{"formula": "orthorhombic Ga2NiBa", "sg": "No. 63", "case": "shear strain of +3.38% between the [001] and [010] directions", "xc": "r2SCAN", "density of states within about 0.2 eV of the Fermi level [states/eV per atom]": 0.563, "energy relative to the unstrained cell [meV/atom]": 1.835, "shear stress [GPa]": 0.794}
{"formula": "L12 Pd3Ti", "sg": "No. 221", "case": "-2.4% (111) biaxial strain", "xc": "mBEEF", "remark": "doubtful: the average over energy may be far from the value at the Fermi level itself, and can even change the other way", "density of states within about 0.2 eV of the Fermi level [states/eV per atom]": 0.365, "mean Fermi velocity [10⁵ m/s]": 2.667}